Calculated properties

We ran rev-vdW-DF2//r2SCAN+rVV10 on the etch step (*Si)3Si• + CF3I(g) → (*Si)3SiI + CF3(g) (the dangling bond taking I from CF3I) on Si(111), with one F on each top Si atom (1.15 nm² cell) (remark: r2SCAN+rVV10 missed its lab check on barriers; no saddle was found; semilocal DFT tends to lower or remove radicals' barriers; the barrier from the intact adsorbed state is unknown) and found that its overall barrier (largest rise from any state to a later one, desorption included) is 0.12 eV.
When H diffusion into the Nb(110) surface (hydrogen at 1.6 atoms per nm², moving from its lowest energy minimum at depths up to 2.15 Å to its lowest at depths of 2.15 to 4.3 Å) is calculated with BEEF-vdW on rescaled rev-vdW-DF2 geometries, the overall barrier (without zero-point energy) is 0.14 eV.
When the etch step *WO2 + *F → WO2F(g) (the W is an adatom, and takes F from the terrace) on W(110) with 8.0×10¹⁴ F/cm² on its terrace (1.13 nm² surface cell) is calculated with rev-vdW-DF2//r2SCAN+rVV10 (remark: not checked against measurements; a higher saddle may lie on the way; the open-shell product is less sure), the overall barrier (largest rise from any state to a later one, desorption included) is 4.21 eV.
When the etch step *Hf + *OH + HCl(g) + H2O(g) → *Hf-Cl + H2O(g) + H2O(g) (HCl turning OH into H2O, with H2O as the proton's relay) on hydroxylated (1̄11)-oriented monoclinic HfO₂ bearing 2.3 terminal hydroxyls and 2.3 bridging hydroxyls (OH) per nm² (1.31 nm² surface cell) is calculated with ωB97M-V//r2SCAN+rVV10 (remark: not checked against measurements; a better way to the gas may need less; no saddle was found; the barrier from the intact adsorbed state is unknown), the overall barrier (largest rise from any state to a later one, desorption included) is 2.59 eV.
We ran RPBE//r2SCAN+rVV10 on the reaction O-Mo(NMe2)3* → O-MoH(NMe2)2* + MeN=CH2 (β-hydride elimination; following O-H* + Mo(NMe2)4 → O-Mo(NMe2)3* + HNMe2; the grafted Mo is bonded to one O of the surface) on α-cristobalite SiO2(101) with 4.9 single silanols per nm² (1.63 nm² cell) (remark: not checked against measurements; a structure isn't fully relaxed) and found that its overall barrier (largest rise from any state to a later one, desorption included) is 1.33 eV.
When near-surface H diffusion into the Si-terminated C54-TiSi₂(111) slab (axes a < b < c, 1.5 H atoms/nm², from its most stable site up to 2.15 Å deep to that 2.15 to 4.3 Å deep) is calculated with BEEF-vdW on rescaled rev-vdW-DF2 geometries (remark: not checked against measurements; the clean surface is partly reconstructed), the overall barrier (without zero-point energy) is 0.51 eV.
When the etch step *Ru + *O → RuO(g) (the Ru is an adatom, and takes O from the terrace) on Ru(0001) with 1.0 O per nm² on its terrace (1.01 nm² cell) is calculated with r2SCAN+rVV10 (remark: not checked against measurements; its electronic state is in doubt; the open-shell product is less sure), the overall barrier (largest rise from any state to a later one, desorption included) is 5.48 eV.
We ran r2SCAN+rVV10 on rescaled rev-vdW-DF2 geometries on inward diffusion of C at the Ta(110) surface (1.6 C atoms/nm², from its most stable site up to 2.15 Å deep to that 2.15 to 4.3 Å deep) and found that its overall barrier (without zero-point energy) is 1.99 eV.
When the etch step *OH + *OH → *O + H2O(g) (H2O forming from OH and a neighbouring OH; once the site has reacted with 2 HF) on pristine α-Al₂O₃(0001) (1.37 nm² surface cell) is calculated with RPBE//r2SCAN+rVV10 (remark: not checked against measurements; a better way to the gas may need less; the initial surface may have a lower form), the overall barrier (largest rise from any state to a later one, desorption included) is 1.66 eV.
When inward diffusion of H at the Si-terminated NiSi2(111) surface (2.0 H atoms/nm², from its most stable site up to 2.58 Å deep to that 2.58 to 5.16 Å deep) is calculated with RPBE on rescaled rev-vdW-DF2 geometries (remark: not checked against measurements), the overall barrier (without zero-point energy) is 0.70 eV.
We ran BEEF-vdW on rescaled rev-vdW-DF2 geometries on inward hopping of H at the Si termination of tetragonal MoSi₂(112) (H coverage 1.2 atoms/nm², from the most stable surface site to the most stable subsurface site up to 2.15 Å deep) (remark: not checked against measurements) and found that its overall barrier (without zero-point energy) is 1.88 eV.
When outward diffusion of B at the Si-terminated TaSi2(10-12) surface (1.0 B atoms/nm², from its most stable site up to 2.15 Å deep to that on the surface) is calculated with RPBE on rescaled rev-vdW-DF2 geometries (remark: not checked against measurements), the overall barrier (without zero-point energy) is 0.95 eV.